a-InGaZnO4 (cooling rate 3 K/ps), O atom (neighbours Ga at 1.88 Å (which has 3 O), Ga at 1.89 Å (4 O), In at 2.16 Å (5 O); 2.55 Å from the defect) at interstitial H (charge -1; as H on metal; nearest metals Ga at 1.6 Å, In at 2.1 Å, Zn at 2.6 Å, Zn at 3.2 Å and Zn at 3.3 Å) by DFT-r2SCAN (remark: not checked against measurements; a learned potential made the glass; usually not the lowest form at this charge; includes a lasting rearrangement of the glass; without the cell's charged background, about 0.2 eV higher per unit of positive charge; with the core hole its sign may differ) => O 1s binding energy shift in the initial-state approximation, relative to the O mean in the pristine film 0.03 eV, initial-state contribution to the O 1s binding energy shift, referenced to the same atom with no defect present 0.62 eV